Simulation summary

With r2SCAN, we obtain for N on O's site with added H near the interface of amorphous SiO$_{2}$ on amorphous InGaZnO$_{4}$ (model 2) (6.4 angstroms inside the InGaZnO$_{4}$ (amorphous) from interface 1) (remark: one site in one model; its depth differs with its charge; not checked against measurements) a dissociation energy for release of a free H atom, defect charge q = 0 in both initial and final states of 4.29 eV, a binding energy of H relative to a free H atom (positive if bound), Fermi level at midgap of amorphous InGaZnO$_{4}$ of 4.01 eV and an E$_{b}$(H) at E$_{F}$ = E$_{C}$ of a-InGaZnO$_{4}$ (vs. free H atom, E$_{b}$ > 0 means bound) of 3.26 eV.

With r2SCAN, we obtain for H-decorated N_Si near the interface of SiO$_{2}$ on Si(001), interface model 2 (at a depth of 8.3 Å in the Si from interface 1) (remark: one site in one model; the passivant doesn't stay bonded at the defect; not checked against measurements) a dissociation energy for release of a free H atom, defect charge q = 0 in both initial and final states of 2.96 eV, a binding energy relative to an isolated H atom with the Fermi level at the Si valence band maximum (positive = bound) of 2.88 eV, a binding energy relative to an isolated H atom with the Fermi level at Si midgap (positive = bound) of 2.96 eV and a H binding energy with respect to the isolated atom, Fermi energy at the conduction-band edge of Si (positive if binding is favourable) of 2.88 eV.

Calculations on (V_O + H) near the interface of β-Ga$_{2}$O$_{3}$($\bar{2}$01) with overlying amorphous SiO$_{2}$ (1.0 Å into β-Ga$_{2}$O$_{3}$ from interface 1) with HSE06 (remark: one site in one model; not checked against measurements) yield a dissociation energy for release of a free H atom, defect charge q = +1 in both initial and final states of 3.79 eV and a binding energy (positive if bound) relative to a free H atom (Fermi level at the CBM of β-Ga2O3) of 3.01 eV.

Calculations on an O vacancy with added H near the interface of amorphous HfO2 on amorphous Al2O3 (0.1 Å into the amorphous Al2O3 from interface 1) with r2SCAN (remark: one site in one model; the defect moves or rebonds away from this site; a lower structure may be missing; the passivant doesn't stay bonded at the defect; a nearby site is lower; a lower state of another sort isn't counted; includes a wider rearrangement of the stack; not checked against measurements) yield a dissociation energy for release of a free H atom, defect charge q = +2 in both initial and final states of -0.16 eV.